* ScSb₃S₆ [P2₁/m, No. 11], P_S center (site 4 of 6), 1 of 24 replaced: HSE06+D3(BJ) substitution energy E_sub 2.30 eV
* Cd₄S₃Te [Pm, No. 6], In_Cd center (site 2 of 4), 1 of 16 replaced: DFT-PBEsol substitution energy E_sub 0.77 eV